Computed values

PBEsol on r2SCAN geometries gives one impact of a neutral 25 eV Ar atom on bare Ru(0001) surface (incident along the normal, aimed at a point 0.1 Å from the middle of the widest gap between the top atoms, on a line that passes 1.46 Å from Ru at the top and 1.58 Å from Ru at the top, slab at 0 K, at the moment of the greatest force on the projectile) (remark: not checked against measurements; one trajectory, not a mean) a potential energy (relative to the slab at rest and the projectile far away) of 13.80 eV.
PBEsol on r2SCAN geometries predicts that one impact of a neutral 25 eV He atom on bare W(100) surface (incident along the normal, on a line that passes 1.29 Å from W at the top and 1.64 Å from W at the top, slab at 0 K, at the moment of the greatest force on the projectile) (remark: not checked against measurements; one trajectory, not a mean) has a potential energy (relative to the slab at rest and the projectile far away) of 17.58 eV.
PBEsol on r2SCAN geometries predicts that one impact of a neutral 25 eV Ar atom on F/Si(100) at a coverage of 13.5 atoms/nm² (starting from the clean p(2×2) buckled-dimer surface) (incident along the normal, aimed at a point 0.1 Å from the middle of the widest gap between the top atoms, on a line that passes 1.44 Å from F 0.5 Å below the top and 0.89 Å from Si 3.5 Å below the top, slab at 0 K, at the moment of the greatest force on the projectile) (remark: not checked against measurements; one trajectory, not a mean) has a potential energy (relative to the slab at rest and the projectile far away) of 13.22 eV.
DFT (r2SCAN) predicts that one impact of a neutral 5 eV Ar atom on graphite(0001) (incident at 45° from the normal, on a line that passes 1.90 Å from C at the top and 0.92 Å from C at the top, slab at 0 K, at the moment of the greatest force on the projectile) (remark: not checked against measurements; one trajectory, not a mean) has a potential energy (relative to the slab at rest and the projectile far away) of 1.73 eV.
RPBE on r2SCAN geometries predicts that one impact of a neutral 14.3 eV Xe atom on bare Pt(111) (incident at 45° from the normal, on a line that passes 1.08 Å from Pt at the top and 1.87 Å from Pt at the top, slab at 0 K, at the moment of the greatest force on the projectile) (remark: not checked against measurements; one trajectory, not a mean) has a potential energy (relative to the slab at rest and the projectile far away) of 7.11 eV.
DFT (r2SCAN) predicts that one impact of a neutral 25 eV Ar atom on Cl-terminated Si₀.₅Ge₀.₅(100)-(2×1) (one Cl per dimer atom) (incident along the normal, aimed at a point 0.1 Å from the highest atom, which is Cl, on a line that passes 0.10 Å from Cl 2.0 Å above the top and 0.75 Å from Ge at the top, slab at 0 K, at the moment of the greatest force on the projectile) (remark: not checked against measurements; one trajectory, not a mean) has a potential energy (relative to the slab at rest and the projectile far away) of 14.07 eV.
PBEsol on r2SCAN geometries predicts that one impact of a neutral 35 eV Ar atom on clean monoclinic HfO₂(-111) surface (incident along the normal, on a line that passes 0.80 Å from O 1.2 Å below the top and 1.59 Å from Hf 1.2 Å below the top, slab at 0 K, at the moment of the greatest force on the projectile) (remark: not checked against measurements; one trajectory, not a mean) has a potential energy (relative to the slab at rest and the projectile far away) of 15.71 eV.
PBEsol on r2SCAN geometries gives one impact of a neutral 5 eV F atom on bare Cu(111) surface (normal incidence, aimed 0.1 Å from the topmost Cu atom, impact parameters 0.10 Å to top-layer Cu and 1.36 Å to Cu lying 2.1 Å below the top, slab temperature 0 K, at maximum force on the projectile) (remark: not checked against measurements; one trajectory, not a mean) a potential energy (relative to the slab at rest and the projectile far away) of 2.92 eV.
r2SCAN+rVV10 on r2SCAN geometries gives one impact of a neutral 25 eV H atom on amorphous SiO2 with 1.4 free OH per nm² (incident along the normal, aimed at a point 0.1 Å from the highest Si atom, on a line that passes 1.28 Å from O at the top and 1.96 Å from H 0.1 Å above the top, slab at 0 K, at the moment of the greatest force on the projectile) (remark: not checked against measurements; the pseudopotentials make the closest collision's repulsion too low; one trajectory, not a mean; a learned potential made the glass) a potential energy (relative to the slab at rest and the projectile far away) of 23.67 eV.
RPBE on r2SCAN geometries predicts that one impact of a neutral 25 eV Ar atom on monolayer MoS₂ (incident along the normal, aimed at a point 0.1 Å from the highest Mo atom, on a line that passes 1.77 Å from S at the top and 1.80 Å from S at the top, slab at 0 K, at the moment of the greatest force on the projectile) (remark: not checked against measurements; one trajectory, not a mean) has a potential energy (relative to the slab at rest and the projectile far away) of 17.97 eV.